DFT results

## YBiO4 (P21/c)
r²SCAN results
remark: without LO-TO splitting
highest-frequency Γ mode without LO–TO splitting: 670 1/cm

## TaCaSbO6 (P-31c)
r²SCAN results
centroid of the Ca-projected phonon DOS: 193 1/cm
centroid of the Ta-projected phonon DOS: 167 1/cm
centroid of the Sb-projected phonon DOS: 236 1/cm
centroid of the O-projected phonon DOS: 461 1/cm

## LiSiBO4 (I-4)
r²SCAN results
frequency of the highest polar LO mode: 1182 1/cm

## Cu3Au-type PbPt3, hole-type charge carriers
r2SCAN + SOC results
remark: The undoped crystal's own electrons and holes change the coefficient by 10 μV/K or more up to 10²¹ per cm³ at 300 K, up to 10²¹ at 600 K and up to 10²¹ at 900 K, and the second set's often at heavier doping and lower temperature too. Those values hang on the overlap, and on giving electrons and holes the same relaxation time. HSE06 gives these bands no gap
Seebeck coefficient S at T = 600 K and doping concentration 1e+18 cm⁻³: 25 μV/K
Seebeck coefficient S at T = 600 K and doping concentration 1e+19 cm⁻³: 25 μV/K
Seebeck coefficient S at T = 600 K and doping concentration 1e+20 cm⁻³: 28 μV/K
Seebeck coefficient S at T = 600 K and doping concentration 1e+21 cm⁻³: 44 μV/K

## Tm2SrO4 (Pnma), at 300 K
r²SCAN results
lattice thermal conductivity along the a axis within a single 100 nm grain: 2.7 W m⁻¹ K⁻¹
grain-interior phonon thermal conductivity parallel to b at 100 nm grain size: 7.3 W m⁻¹ K⁻¹
κ_L ∥ c (within one 100 nm grain): 2.5 W m⁻¹ K⁻¹

## trigonal SrGe2
r²SCAN results
Tc with μ* = 0.10: 0.00 K
Tc with μ* = 0.16: 0.00 K

## BaY2O4 (Fd-3m)
r²SCAN results
position of the strongest infrared absorption band: 223 1/cm
integrated molar absorption coefficient of the strongest IR band: 2314 km/mol
sum of IR intensities: 5640 km/mol
frequency of the highest polar LO mode: 553 1/cm

## CuDyGe (P63mc)
r2SCAN + SOC results
remark: The undoped crystal's own electrons and holes change the coefficient by 10 μV/K or more up to 10²¹ per cm³ at 300 K, up to 10²¹ at 600 K and up to 10²¹ at 900 K, and the second set's often at heavier doping and lower temperature too. Those values, of which some even have their sign reversed, hang on the overlap, and on giving electrons and holes the same relaxation time. r2SCAN can close a real gap. In the DFT code and without spin-orbit coupling, HSE06 gives these bands no gap
σ_a/τ (undoped, 300 K): 130 ×10¹⁸ per Ω m s
σ_a/τ (undoped, 600 K): 130 ×10¹⁸ per Ω m s
σ_a/τ (undoped, 900 K): 130 ×10¹⁸ per Ω m s
intrinsic σ/τ along c at 300 K: 39 ×10¹⁸ per Ω m s
intrinsic σ/τ along c at 600 K: 41 ×10¹⁸ per Ω m s
intrinsic σ/τ along c at 900 K: 47 ×10¹⁸ per Ω m s